Calculated properties

Ca2ZrIr3 (space group P63/mmc); PBEsol + spin-orbit coupling; plasma energy (a): 2.8 eV; plasma energy (c): 2.3 eV
Ti6Sn2As (space group P-62m); DFT (r2SCAN); plasma energy: 2.1 eV; root mean square Fermi speed: 0.27 ×10⁶ m/s; coupling weighted logarithmic mean phonon energy: 19 meV; coupling weighted root mean square phonon energy: 24 meV; lambda times mean square phonon energy: 110 meV²; phonon energy below which half of lambda lies: 24 meV
C15 LaPt2 (space group Fd-3m); PBEsol + spin-orbit coupling; plasma energy: 2.7 eV; root mean square Fermi speed: 0.39 ×10⁶ m/s; states of both spins at Fermi level: 0.36 per eV per atom; electron phonon coupling lambda: 0.23; transport electron phonon coupling: 0.23; phonon energy below which half of the transport coupling lies: 10 meV
HoVB4 (space group Pbam); DFT (PBEsol); plasma energy: 1.8 eV; root mean square Fermi speed: 0.27 ×10⁶ m/s; coupling weighted logarithmic mean phonon energy: 41 meV; coupling weighted root mean square phonon energy: 54 meV; lambda times mean square phonon energy: 400 meV²; phonon energy below which half of lambda lies: 44 meV
PtAg3 (space group Pm-3m); DFT (r2SCAN); plasma energy: 7.1 eV; root mean square Fermi speed: 1.01 ×10⁶ m/s; states of both spins at Fermi level: 0.32 per eV per atom; electron phonon coupling lambda: 0.12; transport electron phonon coupling: 0.12; phonon energy below which half of the transport coupling lies: 13 meV
PtSbSe (space group P213); DFT (r2SCAN); plasma energy: 3.4 eV; root mean square Fermi speed: 0.44 ×10⁶ m/s; states of both spins at Fermi level: 0.48 per eV per atom; electron phonon coupling lambda: 0.49; transport electron phonon coupling: 0.49; phonon energy below which half of the transport coupling lies: 13 meV
YV6Ge6 (space group P6/mmm); DFT (r2SCAN); plasma energy: 2.4 eV; root mean square Fermi speed: 0.35 ×10⁶ m/s; coupling weighted logarithmic mean phonon energy: 22 meV; coupling weighted root mean square phonon energy: 26 meV; lambda times mean square phonon energy: 130 meV²; phonon energy below which half of lambda lies: 24 meV
Nb3Au2 (space group I4/mmm); PBEsol + spin-orbit coupling; plasma energy (a): 4.6 eV; plasma energy (c): 3.4 eV
rock salt titanium monocarbide (space group Fm-3m); DFT (r2SCAN); plasma energy: 3.8 eV; root mean square Fermi speed: 0.67 ×10⁶ m/s; coupling weighted logarithmic mean phonon energy: 50 meV; coupling weighted root mean square phonon energy: 58 meV; lambda times mean square phonon energy: 690 meV²; phonon energy below which half of lambda lies: 64 meV
Zr5SiSb3 (space group P63/mcm); PBEsol + spin-orbit coupling; plasma energy (a): 2.1 eV; plasma energy (c): 2.8 eV
Dy5Ni2Sb (space group I4/mcm); DFT (r2SCAN); plasma energy (a): 2.0 eV; plasma energy (c): 2.2 eV
LaRuSi3 (space group I4mm); DFT (r2SCAN); plasma energy: 4.3 eV; root mean square Fermi speed: 0.57 ×10⁶ m/s; coupling weighted logarithmic mean phonon energy: 21 meV; coupling weighted root mean square phonon energy: 25 meV; lambda times mean square phonon energy: 300 meV²; phonon energy below which half of lambda lies: 20 meV
TbAl2Ge2 (space group P-3m1); DFT (r2SCAN); plasma energy: 4.8 eV; root mean square Fermi speed: 0.80 ×10⁶ m/s; states of both spins at Fermi level: 0.28 per eV per atom; electron phonon coupling lambda: 0.32; transport electron phonon coupling: 0.36; phonon energy below which half of the transport coupling lies: 14 meV
C14 Laves phase DyMg2 (space group P63/mmc); DFT (r2SCAN); plasma energy (a): 3.4 eV; plasma energy (c): 3.1 eV
CsCl-type PdCu; DFT (r2SCAN); plasma energy: 6.0 eV; root mean square Fermi speed: 0.53 ×10⁶ m/s; coupling weighted logarithmic mean phonon energy: 13 meV; coupling weighted root mean square phonon energy: 17 meV; lambda times mean square phonon energy: 28 meV²; phonon energy below which half of lambda lies: 14 meV
Sc2MgRh4Ga (space group P4/mmm); DFT (r2SCAN); plasma energy (a): 4.5 eV; plasma energy (c): 4.5 eV